{"compound": "Ca2Pt3O8", "space_group": "R-3m", "system": "(0001) surface, ending in Ca over 3 O, from the bulk band edges", "method": "r2SCAN", "conduction band minimum below the vacuum level [eV]": 1.69}
{"compound": "(10-10)-oriented Ba5V3O12F apatite surface", "system": "BaO2 termination above Ba2O, from the bulk band edges", "method": "r2SCAN", "conduction band minimum below the vacuum level [eV]": 1.38}
{"compound": "Sr2TaMoO6", "space_group": "I4/m", "system": "(001) surface, ending in Sr2O2 over TaMoO4, from the bulk band edges", "method": "r²SCAN+U", "conduction band minimum below the vacuum level [eV]": 0.32}
{"compound": "(001)-oriented GdScS3 surface", "space_group": "No. 62", "system": "2 S termination above S, from the bulk band edges", "method": "HSE06", "conduction band minimum below the vacuum level [eV]": 3.48}
{"compound": "(11-1)-oriented ordered CdGeAs0.5P1.5 surface", "space_group": "No. 5", "system": "P termination above Ge, from the bulk band edges", "method": "HSE06", "conduction band minimum below the vacuum level [eV]": 4.17}
{"compound": "(011)-oriented C3H4KN3OS3 surface", "space_group": "No. 2", "system": "H (out of HN) termination above S (out of HS), H (out of HS), N (out of HN) and C, from the bulk band edges", "method": "r²SCAN+rVV10", "conduction band minimum below the vacuum level [eV]": 3.36}
{"compound": "Cs2KRh(CN)6", "space_group": "P21/c", "system": "(001) surface, ending in N over half a plane of Cs and C, from the bulk band edges", "method": "r2SCAN", "conduction band minimum below the vacuum level [eV]": 1.03}
{"compound": "(105)-oriented ordered BaSe0.8S0.2 surface", "space_group": "No. 71", "system": "Ba5Se4S termination above Ba5Se4S, from the bulk band edges", "method": "r²SCAN+rVV10", "conduction band minimum below the vacuum level [eV]": 2.30}